Simulation summary

Crystal; Space group; Functional; N(E) within ~0.2 eV of EF [states/eV per atom]; Mean carrier speed at the Fermi energy [10⁵ m/s]
cubic Zn₂AgLi; Fm-3m; DFT (LDA); 0.260; 12.34